* Y2Pd2In, (100) surface slab, ~8 Å thick, outermost Pd replaced by Pt: LDA vacuum work function 3.45 eV
* AlCu [P21/m], (0 1 0) face, 11.9 Å thick film: LDA vacuum work function 4.88 eV
* Mg2IrAl3 [P63/mmc], (10-10) face, 4.5 Å thick film: r2SCAN vacuum work function 3.87 eV
* FeCoPtNi [I-4m2], (1 0 0) face, 3.7 Å thick film: MS-B86bl vacuum work function 4.55 eV
* TiRh2 [Cmmm], (0 1 0) face, 11.8 Å thick film: r2SCAN+SOC vacuum work function 4.89 eV
* VSn2 [I4/mcm], (1 0 1) face, 8.3 Å thick film: r2SCAN vacuum work function 4.38 eV
* Ag7Cu2 [P-1], (1 0 0) face, 9.3 Å thick film: mTASK (remark: doubtful) vacuum work function 3.46 eV
* Ni2AgCuIn2 [P3m1], (11-20) face, 4.3 Å thick film: r2SCAN vacuum work function 4.17 eV
* Si2C [P2/m], (110) surface, 7.7 Å film: SCAN+rVV10 vacuum work function 4.51 eV
* Zr4CN3 [P4/mmm], (1 1 0) face, 11.5 Å thick film: MVS vacuum work function 2.28 eV
* Pb2SnSTe2 [P-3m1], (11-20) face, 6.6 Å thick film: PBEsol vacuum work function 4.24 eV
* BaSrCu2Si2 [P-3m1], (11-20) face, 8.2 Å thick film: PBEsol vacuum work function 3.23 eV
* Hf2AlN MAX phase [P63/mmc], (11-20) surface, 7.9 Å film: optB86b-vdW vacuum work function 3.56 eV
* Ca2RhF8 [C2/m], (1 0 0) face, 9.0 Å thick film: PBEsol vacuum work function 5.59 eV
* CaRuSn [P4/nmm], (1 0 0) face, 6.8 Å thick film: TASK vacuum work function 3.17 eV
* V11Ru [Immm], (001) surface, 6.2 Å film: HSE06 vacuum work function 4.96 eV
* Ca2In2Bi3 [C2/m], (1 0 0) face, 8.1 Å thick film: optB88-vdW vacuum work function 3.91 eV
* NbAu4, (0001) surface slab, approx. thickness: 12 Å, orientation: {111} (parent cubic basis), substitution: Hg for outermost Au: PBEsol+SOC vacuum work function 4.44 eV
* Zr2VC [P63/mmc], (11-20) face, 6.4 Å thick film: PBEsol vacuum work function 3.03 eV
* ordered La2Br2.5Cl0.5 [C2/m], (0 1 0) face, 8.0 Å thick film: TM vacuum work function 2.64 eV
* Sc3Ga4Ge2 [P-62m], (10-10) face, 11.9 Å thick film: HSE06 vacuum work function 3.49 eV
* Ni6In2C [Fm-3m], (111) surface, 17.3 Å film: mBEEF vacuum work function 4.91 eV
* TaIr [I41/amd], (0 0 1) face, 10.4 Å thick film: HSE06 vacuum work function 4.44 eV
* CoCu3Al [I4mm], (1 1 0) face, 7.5 Å thick film: r2SCAN vacuum work function 4.54 eV